Calculated properties

Ru(0001) with 1 ML of H in fcc sites, surface Ru atom (bonded to 2 H and 9 Ru, and to O of the adsorbate; level with the adsorbate-free surface's top heavy atom; one of 3 alike) beside reacted O2 (turned into HO2 (with H from the slab, on Ru)), adsorbed at an areal density of 0.99/nm²; r2SCAN on r2SCAN+rVV10 geometries (remark: other products may be lower); Bader charge on Ru in the ground state 0.29 e; Bader charge of Ru with the core hole (hole charge included) -0.03 e; max–min spread in initial-state Ru 3d5/2 chemical shifts among like atoms 0.09 eV
bare RuAl (110) substrate, surface Ru atom (bonded to 6 Al and 4 Ru, and to N of the adsorbate; 0.1 Å above the adsorbate-free surface's top heavy atom) beside intact adsorbed NH3, adsorbed at an areal density of 1.00/nm²; r2SCAN on r2SCAN+rVV10 geometries; Bader charge on Ru in the ground state -1.51 e; Bader charge of Ru with the core hole (hole charge included) -1.37 e